Calculated properties

Crystal & Space group & System & observed & Functional & Calculated band gap [eV] \\
\hline
CoPt2Al4 & R-3m & (0001) surface, 13.5 Å film & - & HSEsol+SOC & 0.0 \\
ordered In0.4Al0.6P0.6Sb0.4 & R3m & (11-20) slab, 4.2 Å film & - & HSE06 & 2.3 \\
Li2PbGeSe4 & I-42m & (100) surface, 6.8 Å film & - & GW (G0W0 from r2SCAN) & 3.0 \\
WMoCr intermetallic & - & (100)-oriented film, about 9 Å thick (on the ordered crystal's own axes), with V for the outermost Cr & - & HSE06 & 0.0 \\
MnFe3Pt intermetallic & Fmm2 & - & - & LDA & 0.0 \\
UOs2 intermetallic & P6_3/mmc & (10-10) slab, 9.3 Å film & - & HSE06 & 0.0 \\
La2Fe2Al2C (lanthanum iron aluminum carbide) & C2/m & (010) slab, 8.4 Å film & - & LDA & 0.0 \\
Zr2GaN & R3m & (11-20) surface, 8.1 Å film & - & HISS & 0.0 \\
MnGa12 & Im-3 & (001) surface, 11.2 Å film & - & r2SCAN & 0.0 \\
NiSn intermetallic & P6/mmm & (10-10) slab, 10.6 Å film & - & HSE06 & 0.0 \\
CoOsF6 (cobalt osmium fluoride) & R-3 & (11-20) slab, 5.2 Å film & - & HSE06 & 2.5 \\
Mg5Ag4Cu intermetallic & P4/mmm & (101) slab, 12.6 Å film & - & HSE06 & 0.0 \\
Mo8Rh4AlNi3 intermetallic & I4/mmm & - & - & HSE06 & 0.0 \\
AlN & P42/mnm & - & AlN (phase not stated): band gap = 6.3 eV (5 K) & r2SCAN & 4.5 \\
ZrNb5Au2 intermetallic & P-4m2 & - & - & OFR2 & 0.0 \\
RuO2 (ruthenium oxide) & C2/m & - & RuO2 (phase not stated): band gap = 0 eV (metallic, no gap) & rev-vdW-DF2 & 0.0 \\